{"compound": "CsSc3Cu2Te6", "space_group": "C2/m, #12", "system": "Sc_{Te}^× defect (next to 3 Cu and 2 Sc), supercell of 36 atoms", "method": "DFT-PBEsol", "remark": "doubtful: the moment doesn't fit the electron count, so bands are partly filled on this k-mesh", "cell spin magnetic moment [μB]": 1.257, "maximum atom-resolved spin moment [μB]": 0.540}
{"compound": "ScAu8Ag2", "space_group": "C2/m", "system": "(100) surface, 14.3 Å film", "method": "DFT-r2SCAN", "surface energy σ [J/m^2]": 1.05}
{"compound": "L12 NbRu3", "space_group": "Pm-3m", "system": "Si substituting for Nb, 12.5% Si", "method": "DFT-r2SCAN", "lattice parameter a [Å]": 3.859, "mean distance between the dopant and its 12 nearest neighbours [Å]": 2.665, "relative variation of the volume per atom [%]": -1.042}
{"compound": "ordered YTe0.5Se0.5", "space_group": "P4mm, #99", "method": "HISS", "electronic DOS in a window of about ±0.4 eV centered on the Fermi energy [states/eV per atom]": 0.415}
{"compound": "NiCu3", "space_group": "P4/mmm", "system": "(110) surface, 7.1 Å film", "method": "mBEEF", "work function [eV]": 4.64}
{"compound": "NbCoGe(110) slab", "space_group": "F-43m, #216", "system": "d_slab = 10.0 Å", "method": "HISS", "ionisation energy [eV]": 4.46}
{"compound": "TaTiCo3Ru3", "space_group": "Pm, #6", "method": "SevenNet-0 (machine-learned potential)", "isotropic shear modulus μ (Hill approximation) [GPa]": 44.97, "isotropic Young's modulus in the Voigt–Reuss–Hill (VRH) scheme [GPa]": 126.2, "ω_max(Γ) of the simulation cell [1/cm]": 232.8, "TaTiCo6–TaTiRu6 mixing energy (Pmm2 endmembers as reference) [meV atom⁻¹]": -11.99, "VRH Poisson's ratio": 0.403, "polycrystalline longitudinal elastic wave velocity vl [km/s]": 5.001}
{"compound": "V2WSi6", "space_group": "C222", "system": "(001) surface, 12.7 Å film", "method": "optB86b-vdW", "remark": "doubtful: it includes the strain energy of another functional's geometry", "surface energy σ [J/m^2]": 2.39}
{"compound": "TaMoCo3Al7", "space_group": "P1, #1", "system": "Pb_{Al} defect (next to 10 Al, 1 Mo and 1 Ta), on 1 of 21 sublattice sites", "method": "optB88-vdW", "electronic DOS in a window of about ±0.4 eV centered on the Fermi energy [states/eV per atom]": 0.708}
{"compound": "MgFeF4", "space_group": "C2/c, #15", "method": "r2SCAN+rVV10", "maximum atom-resolved spin moment [μB]": 3.567}
{"compound": "Ca2RhIn8", "space_group": "P4/mmm, #123", "system": "V_{In}^× defect (site 3 of 3), supercell of 33 atoms", "method": "N12", "electronic DOS in a window of about ±0.4 eV centered on the Fermi energy [states/eV per atom]": 0.442}
{"compound": "SrMgPdSi2", "space_group": "I-4m2, #119", "system": "Pd_{Mg}^× defect, supercell of 25 atoms", "method": "DFT-HSE06", "electronic DOS in a window of about ±0.4 eV centered on the Fermi energy [states/eV per atom]": 0.325}